DFT results

According to r2SCAN meta-GGA, Fr₃KBr₄ (Cmmm, orthorhombic) (-3% uniaxial strain along [010]) has an electron effective mass of 0.36 m₀.
At the GGA-PBEsol level, K₂HgSiSe₄ (I4̄2m, tetragonal) (remark: doubtful) shows an electron effective mass of 0.51 m₀.
At the rev-vdW-DF2 level, Al₇PAs₆ (R3m, rhombohedral) shows an electron effective mass of 0.32 m₀.
At the MGGAC level, GeH₃Cl (Cmc2₁, orthorhombic) (at 1 GPa) shows an electron effective mass of 0.59 m₀.
At the PBEsol+D3(BJ) level, Mg₄S₂SeTe (P4̄m2, tetragonal) shows an electron effective mass of 0.24 m₀.
At the rMS-RPBEl level, Ba2BiAsO6 (Fm-3m) shows an electron effective mass of 0.29 m₀.
At the r2SCAN meta-GGA level, HgIn₄P₄Se (R3m, rhombohedral) (on the lattice of HgIn4P4S) shows an electron effective mass of 0.07 m₀.
According to r²SCAN+D3(BJ), PbZn2O3 (Immm) has an electron effective mass of 0.90 m₀.
According to r2SCAN meta-GGA, RbKSc₂S₄ (P6̄m2, hexagonal) has an electron effective mass of 0.72 m₀.
At the GGA-PBEsol level, HfMo2Se8 (P-3m1) (remark: doubtful: the gap is so narrow that the bands may be inverted) shows an electron effective mass of 0.72 m₀.
According to rVV10, C₄H₄GaI₃N₂ (P1̄, triclinic) (+0.8% biaxial strain in the (001) plane) (remark: doubtful) has an electron effective mass of 4.75 m₀.
At the vdW-DF level, CaZrO₃ (Amm2, orthorhombic) shows an electron effective mass of 1.16 m₀.